Simulation summary

At the r2SCAN level, Na3O(NO2) (Cmm2) shows a static dielectric constant κ of 9.9. At the r²SCAN+rVV10 level, Cu3AuB4Se8 (P-4) shows a static dielectric constant κ of 10.7. At the r²SCAN+rVV10 level, demicheleite-(Cl) (BiSCl) shows a static dielectric constant κ of 29.5. At the r²SCAN+rVV10 level, Ba2CdCl6 (P-62m) shows a static dielectric constant κ of 12.2. At the r2SCAN level, TiGe2O6 (C2) shows a static dielectric constant κ of 6.3. At the r²SCAN+rVV10 level, BaGa2SiS6 (P1) shows a static dielectric constant κ of 11.5. According to r2SCAN, RbNbB2O6 (Cc) has a static dielectric constant κ of 10.7. At the r2SCAN level, PbBeO2 (C2221) shows a static dielectric constant κ of 15.1.